formula & space group & method & refractive index at 589 nm (E ⊥ c) & nc(589 nm) \\
\hline
PdThTe₂ & P3m1 & r2SCAN+rVV10 shifted to the HSE06 gap & 3.86 & 3.61 \\